Calculated properties

| formula | symmetry | theory | result |
|---|---|---|---|
| CsPtUSe3 | Cmcm | r2SCAN+rVV10 | EF-referenced center of mass of the occupied U 5f partial DOS -0.80 eV; Se 4p orbital occupancy per atom 4.4; EF-referenced center of mass of the occupied Se 4p partial DOS -3.20 eV |
| Cs2TlCu2Cl6 | C2/m, monoclinic | r2SCAN+U+rVV10 | EF-referenced center of mass of the occupied Cu 3d partial DOS -2.28 eV; Cl 3p orbital occupancy per atom 5.6; EF-referenced center of mass of the occupied Cl 3p partial DOS -3.16 eV |
| La2Mn2C3 | C2/m, monoclinic | DFT (r2SCAN) | EF-referenced center of mass of the occupied C 2p partial DOS -3.37 eV |
| Ba2CaIn2Bi4 | C2/m | r2SCAN+rVV10 | EF-referenced center of mass of the occupied Bi 6s partial DOS -11.15 eV; Bi 6p orbital occupancy per atom 4.0; EF-referenced center of mass of the occupied Bi 6p partial DOS -2.53 eV |
| SrSn2Bi2 | P21/m | r2SCAN+rVV10 | EF-referenced center of mass of the occupied Bi 6p partial DOS -2.45 eV |
| sulphotsumoite (Bi3Te2S) | - | r2SCAN+rVV10 | EF-referenced center of mass of the occupied Te 5p partial DOS -2.91 eV; S 3p orbital occupancy per atom 4.7; EF-referenced center of mass of the occupied S 3p partial DOS -3.41 eV |
| Y2MnNi3P4 | P-4m2, tetragonal | DFT (r2SCAN) | EF-referenced center of mass of the occupied P 3p partial DOS -4.85 eV |
| EuNi2As2 | I4/mmm, tetragonal | DFT (r2SCAN) | EF-referenced center of mass of the occupied As 4s partial DOS -12.00 eV; As 4p orbital occupancy per atom 3.6; EF-referenced center of mass of the occupied As 4p partial DOS -4.32 eV |